First-principles data

* ferroelectric LiNbO3 (R3c), (11-20) surface, 5.2 Å film: PBE electron affinity (EA) 3.33 eV [lab value: LiNbO3 (R3c): electron affinity = 1.5 eV]